DFT results

H occupying an interstitial site at the CsCl-type RuAl Σ5 (310)/[001] symmetric tilt grain boundary, boundary loaded with 3.55 solute atoms per nm² by r²SCAN => minimum H-Ru distance 1.85 angstrom, net Bader charge of the H solute atom -0.26 e, dilation normal to the GB plane relative to the clean GB 0.11 angstrom
RuTi [No. 221], hydrogen trapped by the ruthenium vacancy, H coordinated by 1 Ru and 4 Ti by r²SCAN => minimum H-Ru distance 1.73 angstrom, minimum H-Ti distance 2.16 angstrom, d(H–V_Ru) with the vacancy at the nearest ideal Ru site 1.35 angstrom